Q: What does r²SCAN give for the (010) facet of Y6PtSe5 (yttrium platinum selenide) (C2/m, no. 12) (terminated by Se over Se and 2 Y)?
A: The surface energy is 0.88 J/m².

Q: What does r²SCAN give for the (010) facet of Sc3Se4 (scandium selenide) (Cmmm, no. 65) (terminated by half a layer of ScSe2 over Sc2Se2)?
A: The surface energy is 0.53 J/m².

Task: estimate the r2SCAN+rVV10 result for the (131) facet of Sn5Te6 (tin telluride) (C2/m, no. 12) (terminated by Sn5Te6 over Sn5Te6).
Answer: surface energy 0.32 J/m²

Task: estimate the r²SCAN result for the (11-20) surface of Al2(CN2)3 (R-3c) (ending in CN4 over 2 C).
Answer: surface energy 0.66 J/m²

Task: estimate the r²SCAN result for the (100) surface of CaNiSn2 (Cmcm) (ending in CaNiSn2 over CaNiSn2).
Answer: surface energy 0.96 J/m²

Task: estimate the r2SCAN+U result for the (101) surface of Ni4Nb2O9 (Pbcn) (ending in O (out of 5 O) over O, Ni, 4 O (out of 5 O), Nb, Ni, Ni2Nb, 6 O, Ni2Nb, Ni, Nb and 5 O).
Answer: surface energy 1.37 J/m²

Task: estimate the r²SCAN result for the (001) surface of Ba8RhPtAu2 (P2/m) (ending in half a plane of Au over 2 Ba).
Answer: surface energy 0.47 J/m²

Task: estimate the r²SCAN result for the (001) facet of GdCoSi (gadolinium cobalt silicide) (P4/nmm, no. 129) (terminated by Gd over Si).
Answer: surface energy 0.69 J/m²

Task: estimate the r²SCAN result for the (010) surface of SiO2 (Cc) (ending in O over Si).
Answer: surface energy 1.96 J/m²
Experimentally, SiO2 (amorphous) has a mean surface energy of 0.27 J/m² (surface enthalpy).

Task: estimate the r²SCAN result for the (110) facet of Mg2Ir5AlB2 (magnesium iridium aluminum boride) (P4/mbm, no. 127) (terminated by half a layer of Al over MgIr2).
Answer: surface energy 2.21 J/m²

Q: What does r²SCAN give for the (001) facet of intermetallic LaZn4 (Cmcm, no. 63) (terminated by half a layer of Zn over LaZn2)?
A: The surface energy is 1.12 J/m².

Q: What does r²SCAN give for the (001) facet of SrHfO3 (strontium hafnate) (Pnma, no. 62) (terminated by 2 O over O)?
A: The surface energy is 1.44 J/m².

Q: What does r2SCAN+U give for the (110) surface of MnPO4 (Pnma) (ending in O over O and P)?
A: The surface energy is 0.90 J/m².

Q: What does r²SCAN give for the (31-1) facet of Nb2Cr2C3 (niobium chromium carbide) (C2/m, no. 12) (terminated by Cr over Nb2C3)?
A: The surface energy is 1.90 J/m².

Task: estimate the r²SCAN result for the (010) surface of orthorhombic Fe3B (Pnma) (ending in Fe over FeB).
Answer: surface energy 2.98 J/m²

Q: What does r²SCAN give for the (10-10) facet of intermetallic BaMgAu2Zn2 (P-3m1, no. 164) (terminated by AuZn over BaMg)?
A: The surface energy is 0.98 J/m².